We ran hybrid DFT (HSE06) on an O vacancy near the interface in HfO2/SiO2/Si(001) (a-SiO2 on the top Si(001) face, 2.2 Å into the SiO2 from interface 1, site coordination 2 Si) (remark: one site in one model; one charge is only metastable; not converged with the cell's size; this method missed its lab check) and found that its transition level above valence band of Si (+2/0) is -0.92 eV, its transition level below conduction band of Si (+2/0) is 2.05 eV, its transition level above valence band of amorphous SiO2 (+2/0) is 2.88 eV, its transition level below conduction band of amorphous SiO2 (+2/0) is 4.60 eV, its transition level above valence band of amorphous HfO2 (+2/0) is 2.27 eV and its transition level below conduction band of amorphous HfO2 (+2/0) is 3.28 eV.
When a Si dangling bond (backed by three Si, a centre of the Pb family) near the interface of SiO2 on Si(111), model 2 (d_int = 1.6 Å (in Si, from interface #1)) is calculated with hybrid DFT (HSE06) (remark: one site in one model; this method failed its lab check), the transition level above valence band of Si (+1/0) is 0.06 eV, the transition level below conduction band of Si (+1/0) is 1.06 eV, the transition level above valence band of amorphous SiO2 (+1/0) is 3.86 eV, the transition level below conduction band of amorphous SiO2 (+1/0) is 3.61 eV, the transition level above valence band of Si (0/-1) is 0.94 eV and the transition level below conduction band of Si (0/-1) is 0.19 eV.
We ran TASK on an N dangling bond (backed by two Si) near the interface of Si4O5N2 on Si(001) (4.5 Å into the amorphous Si4O5N2 from interface 2) (remark: one site in one model; one charge is only metastable; the same calculation in HSE06 missed its lab check) and found that its transition level above valence band of Si (0/-1) is -0.77 eV.